| Compound | Space group | Case | Theory | Remark | Result |
|---|---|---|---|---|---|
| cubic pyrochlore Y₂Ge₂O₇ | - | Y self-interstitial (Yᵢ), defect formation energy minimized over growth conditions | r2SCAN with HSE06 band edges | further charges may be stable | formation energy E_f of the defect with charge +3 for a Fermi level at the top of the valence band -1.80 eV; formation energy E_f of the defect with charge +2 for a Fermi level at the top of the valence band 1.17 eV |
| SmNpN₂Te | P2₁/m | - | DFT-r2SCAN | 4f levels left out | formation energy with SOC -1.683 eV atom⁻¹ |
| YZnSn | P63/mmc | - | HSE06+SOC | - | intrinsic Seebeck coefficient along the a axis at 300 K -7 μV/K |
| CsPuAu₂Sb₂ | P-3m1 | - | r2SCAN+rVV10 | - | electron occupation of the 5p subshell per cesium atom 6.0; cesium 5p band centre (filled states only, Fermi level at zero) -9.48 eV; electron occupation of the 6d subshell per plutonium atom 2.3; electron occupation of the 5f subshell per plutonium atom 5.4; plutonium 5f band centre (filled states only, Fermi level at zero) -1.22 eV; electron occupation of the 5d subshell per gold atom 9.6 |